Simulation summary

Within Stillinger-Weber (force field), CdHg2SeTe2 (P3m1) (+1.8% shear deformation between [1-100] and [11-20]) is found to have a strain-induced change in total energy of 0.621 meV atom⁻¹ and a shearing stress of 0.353 GPa. Mn3Ir (P63/mmc) (biaxial ε∥ = +0.8%, (11-20) plane) was studied in PET-OMAD-S (machine-learned potential), where its strain-induced change in total energy equals 2.405 meV atom⁻¹ and its average in-plane normal stress (+ tensile, − compressive) equals 4.173 GPa. Within PET-MAD-S 1.6 (machine-learned potential), a 2D form of As2S3 (ΔL/L0 = +2% along the in-plane direction orthogonal to a shortest lattice vector, other dimensions clamped) is found to have a strain-induced change in total energy of 0.807 meV atom⁻¹ and a σ2D (uniaxial, tensile positive) of 0.240 N/m. Ga2NAs (P-4m2) (+3.38% shear deformation between [100] and [001]) was studied in PBEsol, where its strain-induced change in total energy equals 4.001 meV atom⁻¹ and its shearing stress equals 2.314 GPa. Within PBEsol, ordered In1.5Ga0.5S3 (R3) (biaxial ε∥ = +1.5%, (0001) plane) is found to have a strain-induced change in total energy of 4.248 meV atom⁻¹ and an average in-plane normal stress (+ tensile, − compressive) of 2.319 GPa. ordered Ga0.75Al0.25N (P-43m) (biaxial ε∥ = +2%, (001) plane) was studied in PET-OMat-S (machine-learned potential), where its strain-induced change in total energy equals 7.280 meV atom⁻¹ and its average in-plane normal stress (+ tensile, − compressive) equals 5.017 GPa. Within GFN1-xTB (tight binding), Ti4AlN3 (P63/mmc) (biaxial ε∥ = +2%, (0001) plane) is found to have a strain-induced change in total energy of 9.051 meV atom⁻¹ and an average in-plane normal stress (+ tensile, − compressive) of 6.705 GPa. Within PBE, ZrWS2 (Pmm2) (under uniaxial strain of -3% in the [010] direction, other dimensions fixed) (remark: doubtful) is found to have a strain-induced change in total energy of 16.12 meV atom⁻¹.